DFT results

We ran HSE06 on r²SCAN+rVV10 geometries on a free-standing (100) slab of antipolar orthorhombic (Pbca) Hf₀.₅Zr₀.₅O₂ with 6 cation layers (uncapped, strained -1.5% along both in-plane axes, Hf and Zr each occupying every other cation plane, face indexed on a 10.0 × 5.2 × 5.1 Å lattice) (remark: not checked against measurements) and found that its surface formation energy (mean of both faces, relative to the equally strained crystal) is 1.9 J/m², its total energy referenced to the zero-strain bulk monoclinic phase (space group P21/c) is 588.4 meV per cation, its relative energy of the identically strained bulk counterpart (unstrained monoclinic P21/c bulk taken as zero) is 74.5 meV per cation and its absolute difference in E_vac between the top and bottom surfaces is 0.32 eV.

When an isolated slab with 7 metal-atom layers built from bulk non-polar Pbcn HfO₂ in the (011) orientation (indices in the a, b, c = 4.9, 5.7, 5.2 Å setting, adsorbate-free) is calculated with PBEsol on r²SCAN+rVV10 geometries (remark: not checked against measurements), the surface formation energy (mean of both faces) is 1.7 J/m², the E − E(bulk monoclinic P21/c) is 703.2 meV per cation, the bulk energy difference ΔE, parent phase minus monoclinic (P21/c) phase is 133.1 meV per cation and the absolute difference in E_vac between the top and bottom surfaces is 0.00 eV.

When an isolated slab with 6 metal-atom layers built from bulk P21/c ZrO₂ in the (001) orientation (1 O removed per 27 Å² of each surface, with 2 F added in place of each) is calculated with one-shot HSE06 on r²SCAN+rVV10 orbitals and geometries (remark: not checked against measurements), the surface formation energy (mean of both faces, relative to the crystal and free HF and H2O at 0 K) is -0.1 J/m², the formation energy relative to bulk monoclinic P21/c and gas-phase HF and H₂O at 0 K is -27.0 meV per cation, the reaction energy relative to the bare film per O replaced by 2 F, consuming HF and releasing H₂O (negative if favorable) is -2.635 eV and the shift in bulk-based ionization potential from the bare-slab value (averaged over both surfaces) is 0.10 eV.

When a freestanding rutile-type TiO₂ (P42/mnm) nanosheet with (101) faces and a thickness of 10 cation layers (clean surface) is calculated with LDA on r²SCAN+rVV10 geometries (remark: not checked against measurements), the surface formation energy (mean of both faces) is 1.4 J/m² and the absolute difference in E_vac between the top and bottom surfaces is 0.00 eV.

We ran optB88-vdW//rev-vdW-DF2 on the (111) surface plane of orthorhombic TiSi (titanium silicide) (Pnma) (outer planes as cut: Si/Si/Ti/Si at depths of 0.0/0.3/1.0/1.1 Å, axes: 6.5 × 3.6 × 5.0 Å) (remark: not checked against measurements) and found that its surface formation energy (at mid-range chemical potentials) is 1.9 J/m².